Q: What does r²SCAN ΔSCF on r²SCAN+rVV10 geometries give for a surface Ni atom (bonded to 6 Al and 4 Ni, and to B of the adsorbate; 0.2 Å below the adsorbate-free surface's top heavy atom) beside intact adsorbed BH3 on pristine NiAl(110) (adsorbate coverage of 1.08 per nm²) (remark: its lab check passed, but had no case like this)?
A: The binding energy of the Ni 2p3/2 photoemission line (zero at the Fermi level, calibrated using one measured line) is 852.79 eV, the ΔBE(Ni 2p3/2) vs. the substrate peak is -0.08 eV, the initial-state Ni 2p3/2 chemical shift referenced to the substrate signal is -0.09 eV and the final-state contribution to the Ni 2p3/2 core-level shift relative to the substrate peak is 0.01 eV.

Task: estimate the r²SCAN ΔSCF on r²SCAN+rVV10 geometries result for a surface Ni atom (bonded to 5 Si, and to Al of the adsorbate; 0.1 Å below the adsorbate-free surface's top heavy atom) beside reacted AlMe2Cl (split into CH3AlCl (on Ni and Si) and CH3 (on Si)) on clean (010) face of orthorhombic NiSi (Pnma, shortest axis b) (adsorbate coverage of 0.89 per nm²) (remark: its lab check passed, but had no case like this; the thin slab distorts; the surface is metastable, as it has a lower form; its calibration, in a metal, may not carry over; other products may be lower).
Answer: binding energy of the Ni 2p3/2 photoemission line (zero at the Fermi level, calibrated using one measured line) 853.30 eV